Computed values

| compound | symmetry | case | method | remark | result |
|---|---|---|---|---|---|
| VCa2N3 | C2/c | - | HSE06 | - | mean atomic volume 14 A^3/atom |
| Mg2Ge2PBi3 | C2 | - | HSE06 | doubtful: the run may have ended in a false, metastable or unconverged electronic or spin state | calculated band gap 0.0 eV |
| OsGa | Pm-3m | - | r²SCAN+rVV10 | - | mean atomic volume 14 A^3/atom |
| Pt5PdCo2 | I4/mmm | uniaxial strain ∥ [001]: +2.4% | AM05 | - | DOS within ~0.2 eV of EF 1.496 states/eV per atom; spin polarization P close to the Fermi level -50.05 %; highest spin magnetic moment among all atomic sites 1.981 Bohr magnetons |